Simulation summary

| crystal | space group | system | theory | remark | highest-frequency Γ mode without LO–TO splitting [1/cm] | experimental value |
|---|---|---|---|---|---|---|
| NaMg2Cd2P3 | R-3m | - | MACE-MPA-0 (machine-learned potential) | without LO-TO splitting | 339 | - |
| SrZrF6 | Cmme | on the lattice of BaZrF6 | PBEsol | without LO-TO splitting | 517 | - |
| alpha-germanium telluride | R3m | (0001) biaxial strain, ε = +1% | r2SCAN | without LO-TO splitting | 151 | unstrained GeTe (rhombohedral, R3m): highest zone-centre phonon = 122 cm⁻¹ (A1 mode, Raman) |
| ordered Si0.25Ge0.75 | R3m | +3% (0001) biaxial strain, out-of-plane dimension fixed | MACE-MPA-0 (machine-learned potential) | without LO-TO splitting | 318 | - |
| LaZn2GaAl | Imm2 | - | PET-OMat-S (machine-learned potential) | without LO-TO splitting | 255 | - |
| HfAuCu4 | F-43m | P = 8 GPa | r2SCAN | without LO-TO splitting | 368 | - |
| hcp iron | - | - | PBEsol | without LO-TO splitting | 344 | - |
| Ta2Se | P4/nmm | - | rVV10 | without LO-TO splitting | 204 | - |
| AgNCO | Cmcm | (100) biaxial strain, ε = +1% | MACE-MPA-0+D3(BJ) (machine-learned potential) | doubtful: it relaxed to a cell whose proportions differ from the given one's by over 8%; without LO-TO splitting | 2028 | - |
| MgCdZnSe3 | P3m1 | - | HSE06 | without LO-TO splitting | 302 | - |
| NiAl4Si | P4/mmm | on the lattice of PtAl4Si | PBEsol | doubtful; without LO-TO splitting | 346 | - |
| Na2LiTlI4 | Cmmm | +1% (010) biaxial strain, out-of-plane dimension fixed | LDA | without LO-TO splitting | 204 | - |
| delta′-niobium nitride | - | +1% (11-20) biaxial strain, out-of-plane dimension fixed | PET-OMat-S (machine-learned potential) | without LO-TO splitting | 622 | - |
| Sc2Te | I4/mmm | (001) biaxial strain, ε = -1.5% | PET-OMat-S (machine-learned potential) | without LO-TO splitting | 288 | - |
| NbRh2Hg | I4/mmm | -1% biaxial strain in the (001) plane | r2SCAN | without LO-TO splitting | 192 | - |
| Lu2SSe2 | Immm | - | r2SCAN | without LO-TO splitting | 276 | - |
| Pb3ZnS3Te | Pm | - | PBEsol | without LO-TO splitting | 266 | - |
| AgF | P63/mmc | -2.4% biaxial strain in the (0001) plane | r2SCAN | without LO-TO splitting | 353 | - |
| ordered Sn0.375Ge0.625 | Amm2 | - | r2SCAN | without LO-TO splitting | 247 | - |
| ordered In0.5Al0.25Ga0.25S | I-42m | - | HSE06 | without LO-TO splitting | 483 | - |
| KHg2BSe2S2 | Pmn2_1 | in the AgHg2BSe2S2 lattice | PBEsol | without LO-TO splitting | 698 | - |
| ScGaF6 | R-3 | - | r2SCAN | without LO-TO splitting | 651 | - |
| Zr2PbGeS6Se2 | Cm | - | r2SCAN+D3(BJ) | without LO-TO splitting | 532 | - |
| calcium indate | Cmcm | - | r2SCAN | without LO-TO splitting | 633 | - |
| K2PdH6 | Fm-3m | - | PET-OMAD-S (machine-learned potential) | without LO-TO splitting | 1963 | - |
| RbNaMg2P2 | P4mm | - | PBEsol | without LO-TO splitting | 347 | - |
| ordered AgZnAl0.5Ga0.5S3 | P1 | - | HSE06 | without LO-TO splitting | 474 | - |
| ordered Cd0.4Zn0.6Se0.4Te0.6 | R3m | - | Stillinger-Weber (force field) | without LO-TO splitting | 300 | - |
| Sn2Bi2STe4 | R3m | on the lattice of Ge2Bi2STe4 | r2SCAN+rVV10 | without LO-TO splitting | 217 | - |
| K2LiSb | R3m | - | PBEsol | without LO-TO splitting | 263 | - |
| ZrPtNi4 | F-43m | at 7.5 GPa | MACE-MPA-0 (machine-learned potential) | without LO-TO splitting | 347 | - |
| Au2SiS3 | Cmc2_1 | - | MACE-MPA-0+D3(BJ) (machine-learned potential) | doubtful: it relaxed to a cell whose proportions differ from the given one's by over 8%; without LO-TO splitting | 488 | - |